* orthorhombic Ag1 Br2 Cl3 Li2 Na2 in Imm2, no. 44: PBEsol (remark: doubtful: the cell and its end members may not have kept one structure) energy of mixing from Na4AgCl3Br2 and Li4AgCl3Br2 in the Immm structure 14.30 meV/atom